Simulation summary

tantalum hemicarbide (P-3m1), vacancy-mediated migration of vanadium, substituting for Ta, as a complex with a vacant Ta site | DFT-r2SCAN | magnetic moment of V in the lowest-energy state 0.46 μB | defect relaxation volume in the ground state -5.6 Å3 | minimum V-C distance in the ground state 2.06 angstrom